According to MACE-MPA-0 (machine-learned potential), a neutral sulfur vacancy defect (site 2 of 4) in Pt$_2$S$_2$SeTe (Cm, no. 8) (36-atom cell, from the pure elements) (remark: doubtful: it includes the strain energy of another functional's geometry) has a formation energy of 1.2 eV.
According to r2SCAN, a neutral nitrogen-on-phosphorus antisite (site 1 of 4) in Al$_6$NP$_4$As (Pm, no. 6) (24-atom cell, from the pure elements) has a formation energy of 0.2 eV.
According to MACE-MPA-0+D3(BJ) (machine-learned potential), a neutral vanadium vacancy defect in MgV$_2$Cl$_6$ (C2/m, no. 12) (27-atom cell, from the pure elements) (remark: not the ground state) has a formation energy of 0.1 eV.
At the r2SCAN level, a neutral V-on-W antisite (site 2 of 2) in V2W3N5 (P-6m2) (40-atom cell, from the pure elements) shows a formation energy of -2.8 eV.
According to PET-OMat-S (machine-learned potential), a neutral titanium vacancy defect (site 2 of 2) in NaLaTi$_2$O$_6$ (sodium lanthanum titanate) (R3, no. 146) (40-atom cell, from the pure elements) has a formation energy of 14.4 eV.
At the optB88-vdW level, a neutral scandium vacancy defect in CaScIn$_6$ (P4/mmm, no. 123) (32-atom cell, from the pure elements) (remark: doubtful: it includes the strain energy of another functional's geometry) shows a formation energy of 1.4 eV.
According to HSE06, a neutral interstitial oxygen atom in V$_2$IrC (P6$_3$/mmc, no. 194) (32-atom cell, from the pure elements) (remark: doubtful: it includes the strain energy of another functional's geometry) has a formation energy of 0.9 eV.
According to r2SCAN, a neutral carbon vacancy defect (next to 3 Nb and 3 Ta) in Ta$_4$NbV$_3$C$_4$ (P3m1, no. 156) (48-atom cell, from the pure elements) has a formation energy of 3.2 eV.